DFT results

| formula | system | method | remark | emission bandwidth at 0 K for electron capture by a center of charge +1 [eV] |
|---|---|---|---|---|
| monoclinic HfO₂ | substitutional S on the O site, O site with 3 Hf ligands, mean bond length 2.08 Å, net spin moment 1 μB when the charge is +1 and 0 μB when it is 0 | DD-r2SCAN | it has rearranged away from the named sites; one charge is never the lowest (negative U); such values missed their lab check | 0.62 |